Relaxed structures from a DFT study of RuCp2 adsorbed on hydroxylated monoclinic HfO2(-111), with 2.3 terminal OH, 2.3 bridging OH and 2.3 H2O per nm²

They can include metastable forms and reference structures, such as a clean host or a free molecule. Learned potentials proposed many of the starting structures, and made any amorphous part.

A slab (C10H34Hf36O84Ru), relaxed in r2SCAN+rVV10 with the first 54 atoms held:
165
Lattice="11.8704 0 0 -4.9449 11.0328 0 0 0 32" pbc="T T F"
H 5.781 0.335 5.001
H 0.175 4.016 5.002
H 6.436 7.677 5
H 2.74 1.61 5.149
H 3.403 8.965 5.148
O 3.085 2.509 5.249
H 2.27 3.106 5.204
H 9.008 5.277 5.155
O -2.521 6.178 5.25
H 8.532 6.772 5.204
O 3.746 9.864 5.249
H 2.93 10.46 5.204
O 6.57 0.337 5.549
O 7.226 7.679 5.548
O 0.965 4.016 5.55
H 7.351 2.435 5.778
H 1.745 6.111 5.779
H -3.86 9.795 5.774
O 7.866 3.129 6.224
O 2.26 6.805 6.224
O -3.345 10.486 6.223
O 10.631 0.476 6.784
O 5.026 4.154 6.785
O -0.58 7.831 6.784
O 4.208 0.469 6.934
O -1.397 4.146 6.936
O 4.867 7.824 6.936
Hf 9.511 2.274 7.338
Hf 3.906 5.952 7.338
Hf -1.699 9.63 7.337
Hf 3.778 2.548 7.42
Hf -1.828 6.225 7.42
Hf 4.438 9.903 7.42
O 8.237 0.675 7.487
O 2.632 4.353 7.487
O -2.974 8.031 7.483
Hf 6.253 0.118 7.598
O 1.75 1.951 7.561
Hf 0.649 3.796 7.598
O 8.016 5.628 7.565
Hf 6.913 7.473 7.598
O 2.41 9.307 7.561
Hf 0.501 0.396 7.899
Hf 6.766 4.074 7.9
Hf 1.161 7.751 7.899
O 5.815 2.093 8.199
O 0.21 5.771 8.199
O 6.476 9.449 8.198
O -0.583 2.231 8.48
O 5.682 5.909 8.48
O 0.077 9.586 8.479
O 8.479 3.11 8.806
O 2.873 6.789 8.806
O -2.731 10.466 8.805
O 3.739 2.846 9.459
O -1.867 6.524 9.459
O 4.398 10.203 9.465
O 6.62 0.161 9.841
O 1.013 3.838 9.838
O 7.278 7.518 9.84
O 0.205 0.291 10.021
O 6.47 3.968 10.022
O 0.866 7.649 10.022
Hf 5.464 1.993 10.361
Hf -0.144 5.671 10.36
Hf 6.118 9.352 10.366
O 4.206 0.413 10.604
Hf -0.265 2.291 10.614
O -1.399 4.091 10.61
Hf 6.002 5.97 10.618
O 4.865 7.771 10.61
Hf 0.396 9.648 10.619
O 9.645 1.684 10.809
Hf 8.508 3.483 10.812
O 4.041 5.361 10.812
Hf 2.904 7.163 10.81
O -1.564 9.038 10.814
Hf -2.699 10.84 10.809
Hf 8.395 0.103 11.05
Hf 2.789 3.778 11.037
Hf -2.817 7.455 11.037
O 1.771 1.804 11.394
O 8.037 5.48 11.397
O 2.432 9.161 11.401
O 7.232 1.936 11.579
O 1.626 5.615 11.571
O -3.978 9.293 11.578
O 4.513 2.922 11.94
O -1.09 6.605 11.939
O 5.179 10.293 11.953
O -0.254 2.629 12.627
O 6.016 6.316 12.628
O 0.411 10.004 12.633
O 8.832 3.539 12.947
O 3.225 7.216 12.94
O -2.378 10.898 12.941
O 8.036 0 13.202
O 2.433 3.679 13.184
O -3.17 7.349 13.182
Hf 1.48 1.701 13.522
Hf 7.744 5.378 13.528
Hf 2.142 9.056 13.526
Hf 7.596 1.968 13.817
Hf 1.99 5.646 13.8
Hf -3.617 9.312 13.798
O 0.251 0.131 13.919
O 5.61 1.413 13.92
O 6.498 3.819 13.86
O 0.003 5.097 13.902
O 0.894 7.498 13.86
O 6.265 8.766 13.89
Hf 4.471 3.228 13.973
Hf -1.136 6.905 13.974
Hf 5.139 10.582 13.997
Hf -1.265 3.507 14.092
Hf 4.994 7.177 14.095
Hf -0.614 10.858 14.101
O 9.641 1.616 14.483
O 4.028 5.299 14.482
O -1.577 8.981 14.484
O 3.219 1.631 14.635
O 9.49 5.304 14.634
O 3.879 8.973 14.632
O 0.405 2.676 15.156
O 6.652 6.337 15.191
O 1.04 10.002 15.203
H 7.17 7.057 15.605
H 0.909 3.335 15.662
H 1.553 10.694 15.654
O -3.953 8.897 15.828
O 7.257 1.766 15.868
O 1.661 5.414 15.856
H 5.958 2.658 16.196
O 5.142 3.262 16.158
H 0.378 6.351 16.189
O -0.446 6.936 16.158
H 6.57 9.8 16.199
O 5.776 10.416 16.193
H 5.495 4.158 16.253
H -0.116 7.84 16.261
H 2.454 5.43 16.399
H -3.161 8.903 16.375
H 1.507 0.374 16.476
H 8.008 1.829 16.465
H 11.05 0.201 16.607
H 10.09 2.041 16.651
H 2.739 2.585 17.354
C 1.673 0.628 17.511
H -0.526 4.296 17.479
C 10.295 2.317 17.678
C 2.311 1.816 17.978
C -0.904 3.503 18.109
H -4.152 9.922 18.623
C -3.651 10.879 18.648
Ru 0.253 1.761 18.726
H 9.441 0.601 18.84
C 9.954 1.551 18.838
C 2.324 1.772 19.405
C -0.832 3.469 19.535
C 1.698 0.556 19.82
C 10.416 2.264 19.985
H 2.741 2.524 20.057
H -0.384 4.224 20.162
H 1.558 0.23 20.839
H 10.313 1.95 21.012

A slab (C10H34Hf36O84Ru), relaxed in r2SCAN+rVV10 with the first 54 atoms held:
165
Lattice="11.8704 0 0 -4.9449 11.0328 0 0 0 32" pbc="T T F"
H 5.781 0.335 5.001
H 0.175 4.016 5.002
H 6.436 7.677 5
H 2.74 1.61 5.149
H 3.403 8.965 5.148
O 3.085 2.509 5.249
H 2.27 3.106 5.204
H 9.008 5.277 5.155
O -2.521 6.178 5.25
H 8.532 6.772 5.204
O 3.746 9.864 5.249
H 2.93 10.46 5.204
O 6.57 0.337 5.549
O 7.226 7.679 5.548
O 0.965 4.016 5.55
H 7.351 2.435 5.778
H 1.745 6.111 5.779
H -3.86 9.795 5.774
O 7.866 3.129 6.224
O 2.26 6.805 6.224
O -3.345 10.486 6.223
O 10.631 0.476 6.784
O 5.026 4.154 6.785
O -0.58 7.831 6.784
O 4.208 0.469 6.934
O -1.397 4.146 6.936
O 4.867 7.824 6.936
Hf 9.511 2.274 7.338
Hf 3.906 5.952 7.338
Hf -1.699 9.63 7.337
Hf 3.778 2.548 7.42
Hf -1.828 6.225 7.42
Hf 4.438 9.903 7.42
O 8.237 0.675 7.487
O 2.632 4.353 7.487
O -2.974 8.031 7.483
Hf 6.253 0.118 7.598
O 1.75 1.951 7.561
Hf 0.649 3.796 7.598
O 8.016 5.628 7.565
Hf 6.913 7.473 7.598
O 2.41 9.307 7.561
Hf 0.501 0.396 7.899
Hf 6.766 4.074 7.9
Hf 1.161 7.751 7.899
O 5.815 2.093 8.199
O 0.21 5.771 8.199
O 6.476 9.449 8.198
O -0.583 2.231 8.48
O 5.682 5.909 8.48
O 0.077 9.586 8.479
O 8.479 3.11 8.806
O 2.873 6.789 8.806
O -2.731 10.466 8.805
O 3.739 2.847 9.46
O -1.867 6.524 9.459
O 4.398 10.202 9.46
O 6.619 0.161 9.84
O 1.013 3.84 9.84
O 7.279 7.515 9.839
O 0.205 0.295 10.022
O 6.471 3.969 10.022
O 0.865 7.646 10.021
Hf 5.462 1.995 10.361
Hf -0.142 5.67 10.358
Hf 6.121 9.35 10.36
O 4.206 0.415 10.608
Hf -0.266 2.296 10.63
O -1.399 4.091 10.605
Hf 6 5.969 10.617
O 4.866 7.768 10.606
Hf 0.396 9.646 10.616
O 9.647 1.682 10.817
Hf 8.513 3.483 10.813
O 4.04 5.361 10.81
Hf 2.904 7.161 10.81
O -1.565 9.039 10.81
Hf -2.702 10.842 10.807
Hf 8.394 0.099 11.039
Hf 2.788 3.78 11.04
Hf -2.818 7.459 11.035
O 1.769 1.808 11.394
O 8.037 5.479 11.396
O 2.433 9.157 11.396
O 7.236 1.938 11.575
O 1.625 5.613 11.578
O -3.979 9.296 11.568
O 4.518 2.934 11.94
O -1.089 6.603 11.939
O 5.174 10.278 11.941
O -0.256 2.648 12.649
O 6.014 6.314 12.631
O 0.413 9.99 12.627
O 3.231 7.213 12.943
O -2.375 10.895 12.937
O 8.843 3.541 12.956
O 2.438 3.678 13.19
O -3.176 7.364 13.175
O 3.092 11.025 13.186
Hf 1.483 1.698 13.519
Hf 7.747 5.379 13.517
Hf 2.143 9.053 13.523
Hf 7.601 1.959 13.802
Hf 1.991 5.641 13.809
Hf -3.617 9.324 13.798
O 0.236 0.135 13.864
O 5.609 1.41 13.88
O 6.511 3.815 13.885
O 0.004 5.089 13.945
O 0.899 7.493 13.856
O 6.27 8.763 13.908
Hf 4.476 3.22 13.974
Hf -1.134 6.91 13.963
Hf 5.131 10.576 13.976
Hf -1.276 3.494 14.147
Hf 4.992 7.174 14.099
Hf -0.609 10.857 14.09
O 9.641 1.606 14.48
O 4.036 5.295 14.492
O -1.574 8.978 14.481
O 3.23 1.621 14.632
O -2.386 5.337 14.609
O 3.881 8.972 14.634
O 0.449 2.635 15.174
O 6.663 6.341 15.204
O 1.045 10.011 15.195
H 0.961 3.329 15.622
H 7.17 7.07 15.607
H 1.562 10.723 15.618
O 7.243 1.628 15.83
O 1.677 5.433 15.87
O -3.938 9.058 15.85
H 5.974 2.583 16.177
O 5.174 3.207 16.163
H 0.399 6.4 16.198
O -0.427 6.98 16.162
H -0.096 7.89 16.21
H 6.627 10.002 16.203
O 5.793 10.566 16.166
H 11.021 0.445 16.322
H 5.553 4.093 16.255
H 8.014 1.691 16.405
H 2.481 5.436 16.397
H -3.134 9.055 16.378
H -0.928 4.51 16.585
H 8.331 4.967 17.026
C -1.6 3.852 17.123
C 8.897 4.138 17.421
H -0.252 2.198 17.808
C 10.644 2.661 17.83
C 8.425 3.12 18.306
C 9.499 2.205 18.552
H 7.423 3.038 18.701
H 9.45 1.32 19.167
H -0.092 6.537 19.17
Ru -1.805 4.195 19.252
C -0.641 5.924 19.868
H -2.653 6.904 19.913
C -2.002 6.115 20.256
H 0.847 4.359 20.458
C -0.148 4.766 20.542
C 9.518 5.073 21.168
C -1.206 4.238 21.345
H 8.558 4.942 21.642
H -1.15 3.367 21.978
